We ran PBEsol on HSE06 geometries on iron replacing silicon (Fe_{Si}) in 4H-carborundum (4H polytype, charge 0, spin 2, on the hexagonal site of Si, about Cs symmetry) and found that its sum of C atomic spin populations is 0.59 electrons, its sum of Fe atomic spin populations is 3.07 electrons and its sum of Si atomic spin populations is 0.34 electrons.